| crystal | system | method | electronic DOS in a window of about ±0.4 eV centered on the Fermi energy [states/eV per atom] |
|---|---|---|---|
| rhombohedral CuLaO₃ | point defect Ca_La, 1 in 8 | vdW-DF3-opt2 | 0.239 |